Calculated properties

According to GGA-PBEsol, the band of the bend of OH bonded to Si (the higher in wavenumber of 2 such; one mode per cell) at the reacting site before the step O-H* + HfCl4 → O-HfCl3* + HCl on amorphous SiO2 with 4.1 OH per nm² (1.5 nm² cell) (remark: not checked against measurements; one small patch, and a learned potential made the glass) has an integrated IR absorption intensity per cell, polarised along the surface normal of 21 km/mol.